Within r2SCAN, a Zn atom (bonded to 4 O; 2.42 Å from the defect) at interstitial H (charge +1; as a hydroxyl; nearest metals Zn at 2.4 Å, Zn at 2.5 Å, Zn at 2.6 Å, Ga at 2.9 Å and Zn at 3.2 Å) in amorphous In-Ga-Zn oxide (In:Ga:Zn = 2:1:3) (remark: not checked against measurements; a learned potential made the glass; includes a lasting rearrangement of the glass; without the cell's charged background, about 0.2 eV higher per unit of positive charge; with the core hole its sign may differ) is found to have an initial-state Zn 1s binding-energy shift (relative to its element's mean in the defect-free film) of -0.01 eV and an initial-state Zn 1s binding-energy shift (relative to the same atom without the defect) of 0.06 eV. Within r2SCAN, a Zn atom (neighbours O at 1.91, 1.95, 1.98 and 2.02 Å; nearest metal Zn at 2.66 Å; 3.19 Å from the defect) at an O vacancy (charge +2; the missing O was bonded to 2 In and 2 Zn; nearest metals In at 2.2 Å, Zn at 2.2 Å, In at 2.4 Å, Zn at 2.5 Å and Zn at 3.2 Å) in a-InZnO (In:Zn = 1:5) (remark: not checked against measurements; a learned potential made the glass; the structure isn't a minimum in HSE06; without the cell's charged background, about 0.2 eV higher per unit of positive charge; with the core hole its sign may differ) is found to have an initial-state Zn 1s binding-energy shift (relative to its element's mean in the defect-free film) of 0.18 eV and an initial-state Zn 1s binding-energy shift (relative to the same atom without the defect) of 0.66 eV. A Zn atom (bonded to 4 O; 3.91 Å from the defect) at interstitial H (charge -1; as H on metal; nearest metals Ga at 1.6 Å, Ga at 2.4 Å, Zn at 3.0 Å, Zn at 3.2 Å and Zn at 3.3 Å) in a-GaZnO (Ga:Zn = 1:2) was studied in r2SCAN (remark: not checked against measurements; a learned potential made the glass; usually not the lowest form at this charge; includes a lasting rearrangement of the glass; without the cell's charged background, about 0.2 eV higher per unit of positive charge; with the core hole its sign may differ), where its initial-state Zn 1s binding-energy shift (relative to its element's mean in the defect-free film) equals 0.18 eV and its initial-state Zn 1s binding-energy shift (relative to the same atom without the defect) equals 0.04 eV. Within r2SCAN, a Zn atom (bonded to 4 O; 3.05 Å from the defect) at interstitial H (charge +1; as a hydroxyl; nearest metals Zn at 2.3 Å, Zn at 2.4 Å, Zn at 2.6 Å, Zn at 2.6 Å and Zn at 2.6 Å) in a-InZnO (In:Zn = 1:2) (remark: not checked against measurements; a learned potential made the glass; without the cell's charged background, about 0.2 eV higher per unit of positive charge; with the core hole its sign may differ) is found to have an initial-state Zn 1s binding-energy shift (relative to its element's mean in the defect-free film) of 0.10 eV and an initial-state Zn 1s binding-energy shift (relative to the same atom without the defect) of 0.14 eV.